Simulation summary

| formula | space group | system | theory | remark | result |
|---|---|---|---|---|---|
| an In vacancy near the interface of pseudomorphic In0.5Ga0.5As on InP(001) | - | 0.8 Å into the InP from interface 1, at a site bonded to 2 As + 2 P | HSE06 | one site in one model; the defect moves or rebonds away from this site; not converged with the cell's size; a broken-symmetry spin state; this method missed its lab check | spacing of the (q/q−1) and (q+1/q) charge transition levels, U_eff = ε(q/q−1) − ε(q+1/q), at q = 0 -0.22 eV |
| InGaZnO4 | P2/m, #10 | W atom occupying an In lattice site next to a N atom occupying an O lattice site, Ga and Zn ordered in rows, charge +1, spin 1/2, on the In site with 6 O at a mean 2.19 Å and the O site with 1 Ga and 3 In at a mean 2.15 Å, about Cs symmetry, nucleus: O with 1 Zn at 2.02 Å, 1 W at 2.05 Å and 2 In at 2.19 to 2.24 Å, 2.05 Å from the atom with the most spin, mean of 2 alike | HSE06 | sensitive to the k-mesh | p-orbital spin population in the atom's PAW sphere 0.008 electrons |